DFT results

With PBEsol (partly with r2SCAN force constants) + T-matrix and Boltzmann transport, we obtain for H_C in cubic diamond (carbon) (charge +1, H relaxed off the site, no free-carrier scattering, 1e20 defects/cm³) (remark: the same calculation in r2SCAN missed its lab check on dopants that give free carriers; from a small supercell, whose images affect the defect strongly) an average phonon-defect scattering rate at 4 THz due to the mass difference only of 0.036 ns⁻¹, an average phonon-defect scattering rate at 6 THz due to the mass difference only of 0.18 ns⁻¹, an average phonon-defect scattering rate at 8 THz due to the mass difference only of 0.54 ns⁻¹, an average phonon-defect scattering rate at 12 THz due to the mass difference only of 2.6 ns⁻¹, an average phonon-defect scattering rate at 16 THz due to the mass difference only of 9.2 ns⁻¹ and an average phonon-defect scattering rate at 24 THz due to the mass difference only of 39 ns⁻¹.
With HSE06 (partly with r2SCAN force constants) + T-matrix and Boltzmann transport, we obtain for V on Si's site in 3C-SiC (space group F-43m) (charge +1, no free-carrier scattering, 1e20 defects/cm³) (remark: the same calculation in r2SCAN missed its lab check on dopants that give free carriers; from a small supercell, whose images affect the defect strongly) an average phonon-defect scattering rate at 2 THz due to the mass difference only of 0.047 ns⁻¹, an average phonon-defect scattering rate at 3 THz due to the mass difference only of 0.28 ns⁻¹, an average phonon-defect scattering rate at 4 THz due to the mass difference only of 1.1 ns⁻¹, an average phonon-defect scattering rate at 6 THz due to the mass difference only of 12 ns⁻¹, an average phonon-defect scattering rate at 8 THz due to the mass difference only of 71 ns⁻¹ and an average phonon-defect scattering rate at 12 THz due to the mass difference only of 36 ns⁻¹.
Calculations on Au_Zn in indium gallium zinc oxide (space group No. 160) (ordered model, charge +1, no free-carrier scattering, 1e20 defects/cm³) with r2SCAN + T-matrix and Boltzmann transport (remark: this method missed its lab check on dopants that give free carriers; the real, disordered material conducts heat much less well) yield an average phonon-defect scattering rate at 0.5 THz due to the mass difference only of 0.022 ns⁻¹, an average phonon-defect scattering rate at 1 THz due to the mass difference only of 0.48 ns⁻¹, an average phonon-defect scattering rate at 1.5 THz due to the mass difference only of 4.6 ns⁻¹, an average phonon-defect scattering rate at 2 THz due to the mass difference only of 65 ns⁻¹, an average phonon-defect scattering rate at 3 THz due to the mass difference only of 44 ns⁻¹ and an average phonon-defect scattering rate at 4 THz due to the mass difference only of 44 ns⁻¹.